crystal; space group; system; method; result
CaPS3; R-3; -; RS-DDH; "calculated widest gap in the density of states around EF 4.381 eV; calculated E_LUMO − E_HOMO 4.381 eV"
SnNb5; Cmmm, orthorhombic; -; r²SCAN+SOC; D(E) averaged from about 0.2 eV below to about 0.2 eV above EF 0.799 states/eV per atom
KIrF6; R-3m; (11-20) surface, 3.8 Å film; HISS; CBM depth below vacuum 6.26 eV
TiS; I41md; (100) surface, 11.2 Å film; GGA-PBEsol; ionisation energy 4.48 eV
TaNi2Al3; P4/mmm; -; HSEsol; calculated VBM–CBM gap 0.00 eV
CuAgZnSnS4; I-4; -; HSE; V/N 21.6 A^3/atom
Al3Ag5; C2/m, monoclinic; (100) face, 9.2 Å film; HSE; calculated VBM–CBM gap 0.00 eV
PdCs2I2Cl4; I4/mmm, tetragonal; -; evGW0@PBEsol; "calculated widest gap in the density of states around EF 1.590 eV; calculated E_LUMO − E_HOMO 1.590 eV"
Co2P2O7; C2/m, monoclinic; bismuth replacing cobalt, 1 in 6; GGA-PBEsol; ΔE_sub -1.00 eV
TaMo3Se8; P-6m2; -; r²SCAN+D3(BJ); "lattice constant a 3.341 Å; c 25.91 Å"
Al2PdPtLa; P4/nmm, tetragonal; neutral aluminum on the platinum site, 30-atom cell, from the pure elements; MACE-MPA-0 (machine-learned potential); E_form 1.94 eV
Sr3SiO5; I4/mcm, tetragonal; potassium replacing strontium (8-fold site), 1 in 12; HSE; "calculated widest gap in the density of states around EF 5.029 eV; calculated E_LUMO − E_HOMO 0.064 eV; total magnetic moment per cell 1 μB; largest single-site spin moment (m_max) 0.472 μB"